Compound	Symmetry	Theory	Result
Zn3SrBa2	No. 123	r²SCAN	5p orbital population per Ba atom (occupied states) 6.0; centroid of the occupied Ba 5p PDOS (EF = 0) -14.05 eV; 3d orbital population per Zn atom (occupied states) 10; centroid of the occupied Zn 3d PDOS (EF = 0) -7.21 eV
ordered ThTa0.5Nb0.5N3	No. 14	r²SCAN	4d orbital population per Nb atom (occupied states) 2.8; VBM-referenced center of mass of the occupied Nb 4d partial DOS -3.73 eV; 2p orbital population per N atom (occupied states) 4.0; VBM-referenced center of mass of the occupied N 2p partial DOS -2.63 eV
BiPd8P2	No. 12	r²SCAN	4d orbital population per Pd atom (occupied states) 9.2; centroid of the occupied Pd 4d PDOS (EF = 0) -3.17 eV; 6s orbital population per Bi atom (occupied states) 1.7; centroid of the occupied Bi 6s PDOS (EF = 0) -11.49 eV; 6p orbital population per Bi atom (occupied states) 3.2; centroid of the occupied Bi 6p PDOS (EF = 0) -4.05 eV
Y2NBr2Cl	No. 12	r2SCAN+rVV10	3p orbital population per Cl atom (occupied states) 5.4; VBM-referenced center of mass of the occupied Cl 3p partial DOS -3.74 eV
AuMn2MgN	No. 123	r²SCAN	3d orbital population per Mn atom (occupied states) 5.5; centroid of the occupied Mn 3d PDOS (EF = 0) -3.53 eV; 5d orbital population per Au atom (occupied states) 9.8; centroid of the occupied Au 5d PDOS (EF = 0) -5.22 eV; 2p orbital population per N atom (occupied states) 4.6; centroid of the occupied N 2p PDOS (EF = 0) -5.27 eV
In2Ba3Si3	No. 63	r²SCAN	3p orbital population per Si atom (occupied states) 3.5; centroid of the occupied Si 3p PDOS (EF = 0) -2.01 eV
Ga2Au2AgMgY3	No. 38	r²SCAN	4d orbital population per Y atom (occupied states) 2.2; centroid of the occupied Y 4d PDOS (EF = 0) -2.37 eV; 4d orbital population per Ag atom (occupied states) 9.7; centroid of the occupied Ag 4d PDOS (EF = 0) -5.58 eV; 5d orbital population per Au atom (occupied states) 9.5; centroid of the occupied Au 5d PDOS (EF = 0) -5.25 eV
Sc6SiSe2S3	C2/m	r²SCAN	3d orbital population per Sc atom (occupied states) 1.9; centroid of the occupied Sc 3d PDOS (EF = 0) -3.30 eV; 3p orbital population per Si atom (occupied states) 3.4; centroid of the occupied Si 3p PDOS (EF = 0) -2.37 eV; 4p orbital population per Se atom (occupied states) 4.8; centroid of the occupied Se 4p PDOS (EF = 0) -4.86 eV
NbLaN2	No. 62	r²SCAN	5d orbital population per La atom (occupied states) 1.7; centroid of the occupied La 5d PDOS (EF = 0) -3.30 eV; 4f orbital population per La atom (occupied states) 0.2; centroid of the occupied La 4f PDOS (EF = 0) -2.58 eV; 4d orbital population per Nb atom (occupied states) 3.3; centroid of the occupied Nb 4d PDOS (EF = 0) -3.62 eV
Ba2Mn2OSe2F2	I4/mmm	r²SCAN	5p orbital population per Ba atom (occupied states) 6.0; VBM-referenced center of mass of the occupied Ba 5p partial DOS -12.86 eV; 3d orbital population per Mn atom (occupied states) 5.3; VBM-referenced center of mass of the occupied Mn 3d partial DOS -3.05 eV; 2p orbital population per O atom (occupied states) 5.2; VBM-referenced center of mass of the occupied O 2p partial DOS -4.21 eV
RbKAsCl6	P312	r2SCAN+rVV10	4p orbital population per Rb atom (occupied states) 6.0; VBM-referenced center of mass of the occupied Rb 4p partial DOS -9.54 eV; 3p orbital population per K atom (occupied states) 6.0; VBM-referenced center of mass of the occupied K 3p partial DOS -11.99 eV; 4s orbital population per As atom (occupied states) 1.7; VBM-referenced center of mass of the occupied As 4s partial DOS -10.70 eV
Hf9Mo4P	P63/mmc	r²SCAN	5d orbital population per Hf atom (occupied states) 3.0; centroid of the occupied Hf 5d PDOS (EF = 0) -1.88 eV; 4d orbital population per Mo atom (occupied states) 5.3; centroid of the occupied Mo 4d PDOS (EF = 0) -2.21 eV; 3p orbital population per P atom (occupied states) 3.8; centroid of the occupied P 3p PDOS (EF = 0) -4.49 eV